First-principles data

Compound	Symmetry	Case	Functional	Result
aluminum antimonide	-	+1.6% [110] uniaxial strain, lateral dimensions fixed	PBE+D3(BJ)	min. optical phonon freq. at Γ (imag. as negative) 310.2 cm^-1
trigonal Al$_{3}$Ga$_{2}$N$_{6}$Y	P3m1, #156	-	GGA-PBEsol	computed minimum vertical band gap 1.095 eV
cubic BFe$_{3}$Ga	Pm-3m, #221	ISPIN = 1	GGA-PBEsol	V/N 10.5 Å^3/atom
F$_{6}$FeNaRb$_{2}$ elpasolite	-	-	r²SCAN	maximum local spin moment 4.235 Bohr magnetons